Crystal & Case & Method & Remark & Smallest of the three pseudocubic lattice parameters [Å] & Median of the three pseudocubic lattice parameters [Å] & Largest of the three pseudocubic cell lengths [Å] \\
\hline
Ge-doped m-HfO$_{2}$ (P21/c), 18.8 cat% Ge & relaxed lattice parameters and positions (zero stress), one Hf$_{26}$Ge$_{6}$O$_{64}$ SQS, no configurational averaging & HSE06 & not checked against measurements; the monoclinic phase is strongly distorted & 5.057 & 5.068 & 5.356 \\